* Al3BaMg [I-4m2, no. 119], In_Mg, on 1 of 9 sublattice sites: MS-B86bl (remark: doubtful: it includes the strain energy of another functional's geometry) substitution energy -0.50 eV
* LiRhSnZr [F-43m, no. 216], Pd_Rh, on 1 of 8 sublattice sites: hybrid DFT (HSE06) (remark: doubtful: it includes the strain energy of another functional's geometry) substitution energy 1.52 eV
* Cs2PdSb2 [C2/c, no. 15], Ag_Pd, on 1 of 6 sublattice sites: TM (remark: doubtful: it includes the strain energy of another functional's geometry) substitution energy 0.95 eV
* HfO6RaSnSr [F-43m, no. 216], K_Ra, on 1 of 4 sublattice sites: TM (remark: doubtful: it includes the strain energy of another functional's geometry) substitution energy 4.10 eV
* Sm3InN [Pm-3m], O substituting for N, 1 in 8: DFT (PBEsol) substitution energy -3.24 eV
* Zn3V2O8 [Cmce], Ge substituting for V, 1 in 4: DFT (PBEsol) substitution energy 4.54 eV
* Nb2O2F3 [C2/c], N substituting for O, 1 in 8: hybrid DFT (HSE06) (remark: doubtful: a missing or small moment may come from starting with too little spin, or none) substitution energy 2.87 eV
* D03 Fe3Ge, Au_Fe (next to 8 Fe), on 1 of 24 sublattice sites: N12 (remark: doubtful: it includes the strain energy of another functional's geometry) substitution energy 1.72 eV
* Na4Ag2PSb [Amm2], Si substituting for Sb, 1 in 4: DFT (r2SCAN) substitution energy 2.15 eV
* CuLaO3 [Ama2, no. 40], Ba_La, on 1 of 6 sublattice sites: MACE-MPA-0 (machine-learned potential) substitution energy 3.99 eV
* GeNi2Sr [P6_3/mmc, no. 194], Cu_Ni, on 1 of 16 sublattice sites: DFT (r2SCAN) substitution energy 0.21 eV
* LaZrN2 [R-3m], P substituting for N, 1 in 14: PET-OMat-S (machine-learned potential) substitution energy 1.91 eV
* Cd3MgSe3Te [P3m1, no. 156], Br_Se (site 3 of 3), on 1 of 12 sublattice sites: hybrid DFT (HSE06) (remark: doubtful: it includes the strain energy of another functional's geometry) substitution energy 1.05 eV
* AuCa2Pt [P4/mmm, no. 123], Cu_Au, on 1 of 8 sublattice sites: DFT (r2SCAN) substitution energy 1.58 eV
* CoPPd [P4/nmm, no. 129], Mn_Co, on 1 of 8 sublattice sites: OFR2 (remark: doubtful: it includes the strain energy of another functional's geometry) substitution energy 0.37 eV
* La2MgPt3Zn4 [C222, no. 21], Hg_Zn (site 1 of 3), on 1 of 12 sublattice sites: hybrid DFT (HSE06) substitution energy 0.46 eV
* As4CuGe3 [Pmn2_1, no. 31], P_As (site 1 of 3), on 1 of 16 sublattice sites: DFT-LDA (remark: doubtful: it includes the strain energy of another functional's geometry) substitution energy -0.19 eV
* NbMo2SiC4 [P3m1], Ge substituting for C (next to 3 Nb and 1 Si), 1 in 16: DFT (r2SCAN) substitution energy 2.27 eV
* Al2Bi2O7Sr [R32, no. 155], Ge_Al, on 1 of 8 sublattice sites: DFT (r2SCAN) substitution energy 4.97 eV
* NbWMn4 [F-43m], Ti substituting for W, 1 in 4: DFT (r2SCAN) (remark: doubtful) substitution energy -0.95 eV
* 4Hb-TaS2 [P63/mmc], Sb substituting for S (site 1 of 2), 1 in 24: rVV10 substitution energy 2.27 eV
* stannite Cu2CdSnSe4 [I-42m], C substituting for Se, 1 in 16: hybrid DFT (HSE06) (remark: doubtful: it includes the strain energy of another functional's geometry) substitution energy 5.52 eV
* Sc3SiC [Pm-3m], Sn substituting for Si, 1 in 7: hybrid DFT (HSE06) (remark: doubtful: it includes the strain energy of another functional's geometry) substitution energy -0.54 eV
* Ga4NP2As [Cm], Si substituting for N, 1 in 4: r2SCAN+D4 substitution energy 1.22 eV
* AuBiSr [P6_3/mmc, no. 194], As_Bi, on 1 of 8 sublattice sites: r2SCAN-L (remark: doubtful: it includes the strain energy of another functional's geometry) substitution energy -0.47 eV
* rock-salt zirconium nitride [Fm-3m, no. 225], Y_Zr, on 1 of 16 sublattice sites: hybrid DFT (HSE06) (remark: doubtful) substitution energy 0.09 eV
* 2H β-CCuNS, Te_Cu, on 1 of 8 sublattice sites: DFT (PBEsol) substitution energy 2.71 eV
* double perovskite Ba2O6SbY [Fm-3m, no. 225], La_Y, on 1 of 4 sublattice sites: DFT (PBEsol) substitution energy 1.19 eV
* CaRh3O4 [Pm-3n], B substituting for O, 1 in 16: SevenNet-0 (machine-learned potential) substitution energy 3.87 eV
* ZnGaAlS4 [I-4], B atom occupying a Zn lattice site, 1 in 5: DFT (PBEsol) substitution energy 3.25 eV
* Ca3Pd9B2Ge [P-3], Cd substituting for Ca (12-fold site), 1 in 9: r2SCAN+SOC (remark: doubtful: it includes the strain energy of another functional's geometry) substitution energy 1.07 eV
* LiNbO3-type ZnSnO3 [R3c], P substituting for Zn, 1 in 8: DFT (r2SCAN) substitution energy 3.54 eV